DFT results

crystal & space group & system & experiment & functional & remark & result \\
\hline
rhombohedral perovskite NbKO3 & - & tungsten replacing niobium, 25% W & - & DFT (PBEsol) & doubtful & total magnetization of the cell 0.170 μB; max. atomic spin moment m_s 0.041 μB \\
PbTe & Fm-3m & Sb substituting for Te, 1 in 16 & undoped PbTe (cubic, Fm-3m): band gap = 0.31 eV (298 K) & DFT (PBEsol) & - & calculated largest E_g near the Fermi energy 0.450 eV; calculated HOMO-LUMO energy gap ΔE_HL 0.000 eV \\
cubic Gd2O3 & No. 206 & calcium replacing gadolinium (site 2 of 2), 1 in 16 & - & DFT (PBEsol) & - & total magnetization of the cell 104 μB; max. atomic spin moment m_s 6.761 μB \\
hexagonal MoWS2Se2 & No. 187 & neutral selenium on the molybdenum site, 24-atom cell & - & rev-vdW-DF2 & - & average outward breathing displacement of the defect's nearest neighbours 0.150 Å; largest displacement of a host atom 0.229 Å \\